Computed values

Calculations on Cu2GaBSe4 (space group I-4) with r2SCAN yield a hole mass (harmonic mean over directions) of 0.423 m_e.
Calculations on BaCuScSe3 (space group P21/m) with PBEsol yield an elastic Debye temperature of 267.8 K.
Calculations on In6As5N (space group P31m) ((10-10) biaxial strain, ε = -0.5%) with r²SCAN+D4 yield a volume of 25 Å³/atom.
With PBEsol, we obtain for Hf3TiN4 (space group Cmmm) an electron-phonon coupling constant λ of 0.730 and an electrons' mean free path at 300 K of 4.544 nm.
Calculations on HfRu2B2 (space group I4/mmm) (12 GPa) with HSE06 yield a computed band gap of 0.0 eV.
Calculations on Mg2CdHgTe4 (space group Pm) with HSE06 yield a volume of 35 Å³/atom.
With PET-OMAD-S (machine-learned potential), we obtain for MoWSi2C4 (space group P3m1) (remark: without LO-TO splitting) a highest zone-center phonon frequency of 792 cm-1.
Calculations on ScAlPAs (space group Cm) with HISS+SOC yield a computed band gap of 2.3 eV.
Calculations on Ge2As2S2Te3 (space group R3m) with vdW-DF3-opt1 yield a computed smallest direct gap of 0.425 eV.
With HISS, we obtain for LiHgBiF6 (space group P3) (+0.5% uniaxial strain along [0001]) a computed smallest direct gap of 6.304 eV.
Calculations on Cs4HFBr2 (space group P2/m) with r²SCAN+D3(BJ) (remark: doubtful: it includes the strain energy of another functional's geometry) yield a formation energy of -1.9 eV/atom.
With r2SCAN, we obtain for Na2LiAc3Sb3H3 (space group R32) a hole mass (harmonic mean over directions) of 0.843 m_e, a shear modulus (Hill average) of 31.85 GPa, a Young's modulus (Hill average) of 79.14 GPa, a highest zone-centre vibration of the computed cell of 885.0 cm⁻¹, an energy of mixing from LiAcSbH and NaAcSbH in the P3m1 structure of 1.829 meV/atom and a Poisson's ratio (Hill average) of 0.242.
With HSE06, we obtain for AuSnAs (space group C2) a computed band gap of 0.3 eV.
Calculations on CsInI2 (space group C2/c) with LDA (remark: doubtful: it relaxed to a cell whose proportions differ from the given one's by over 8%) yield a formation energy of -1.2 eV/atom.
With vdW-DF3-opt2, we obtain for TaSi (space group P-6m2) a density of states within about 0.2 eV of the Fermi level of 0.402 states/eV per atom and a mean Fermi velocity of 6.554 10⁵ m/s.
With PBEsol, we obtain for MgTiCuPt (space group F-43m) a volume of 15 Å³/atom.